At the WC level, hexagonal tungsten phosphide (space group #186) shows a ΔEf of 0.07 eV atom⁻¹.
At the SCAN level, rhombohedral Ta4VC5 (space group #166) (remark: doubtful: it includes the strain energy of another functional's geometry) shows a ΔEf of -0.59 eV atom⁻¹.
At the DFT (PBEsol) level, trigonal Sn2SiGe3 (space group #156) shows a ΔEf of 0.09 eV atom⁻¹.
At the PET-OMAD-S (machine-learned potential) level, monoclinic BaMgBi2Sb2 (space group #8) shows a ΔEf of -0.32 eV atom⁻¹.
According to DFT (PBEsol), cubic antiperovskite La3AlN has a ΔEf of -0.81 eV atom⁻¹.
According to DFT (PBE), CdMnTe2 (space group P3m1) (remark: not the ground state) has a ΔEf of -0.27 eV atom⁻¹.
At the DFT (PBE) level, CaAl2TiO6 (space group R32) shows a ΔEf of -2.87 eV atom⁻¹.
According to DFT (PBEsol), orthorhombic W2PtNi (space group #47) (remark: doubtful: it includes the strain energy of another functional's geometry) has a ΔEf of -0.07 eV atom⁻¹.
At the rev-vdW-DF2 level, Ge4Sb3Br3 (space group P21/m) shows a ΔEf of -0.15 eV atom⁻¹.
At the PBE+U level, trigonal Co2NiZn7O10 (space group #156) shows a ΔEf of -1.60 eV atom⁻¹.
At the PBE+D3 level, orthorhombic In3P2As (space group #20) (remark: doubtful: it includes the strain energy of another functional's geometry) shows a ΔEf of -0.24 eV atom⁻¹.
According to MACE-MPA-0 (machine-learned potential), trigonal InNO4 (space group #152) has a ΔEf of -0.63 eV atom⁻¹.
At the DFT-LDA level, NbS2 (space group P63/mmc) (remark: doubtful: it includes the strain energy of another functional's geometry) shows a ΔEf of -1.25 eV atom⁻¹. When NbS2 (phase not stated) is measured, the formation enthalpy is -356 kJ/mol (298.15 K).
According to PET-OMAD-S (machine-learned potential), trigonal ordered Ga0.5Al0.5As0.5Sb0.5 (space group #156) has a ΔEf of -0.19 eV atom⁻¹.
According to PET-OMAD-S (machine-learned potential), orthorhombic ordered TlGaSe0.5Te1.5 (space group #63) has a ΔEf of -0.37 eV atom⁻¹.
At the DFT (PBE) level, tetragonal ordered AlSb0.5As0.5 (space group #115) (remark: doubtful: it includes the strain energy of another functional's geometry) shows a ΔEf of -0.29 eV atom⁻¹.
According to PET-OMat-S (machine-learned potential), cubic CrNbN2 (space group #227) has a ΔEf of -0.69 eV atom⁻¹.
At the AM05 level, monoclinic Y2SiGeO7 (space group #8) (remark: doubtful: it includes the strain energy of another functional's geometry) shows a ΔEf of -2.90 eV atom⁻¹.
According to optB86b-vdW, PbCaZr2O6 (space group P4/mmm) (remark: doubtful: it includes the strain energy of another functional's geometry) has a ΔEf of -3.03 eV atom⁻¹.
At the MS2 level, orthorhombic ordered SnS0.5Se0.5 (space group #25) (remark: doubtful: it includes the strain energy of another functional's geometry) shows a ΔEf of -0.38 eV atom⁻¹.
According to DFT (PBEsol), rhombohedral Y3ScO6 (space group #146) (remark: doubtful: it includes the strain energy of another functional's geometry) has a ΔEf of -3.63 eV atom⁻¹.
According to DFT (PBEsol), trigonal Si5C3Ge2 (space group #156) has a ΔEf of 0.11 eV atom⁻¹.
At the MACE-MPA-0 (machine-learned potential) level, trigonal HfNb4VN6 (space group #156) shows a ΔEf of -1.09 eV atom⁻¹.
According to revPBE, α-cristobalite SiO2 (space group P41212) (remark: doubtful: it includes the strain energy of another functional's geometry) has a ΔEf of -2.66 eV atom⁻¹. Measurements on it find a formation enthalpy of -909.5 kJ/mol, or -3.142 eV/atom (α-cristobalite, 298 K).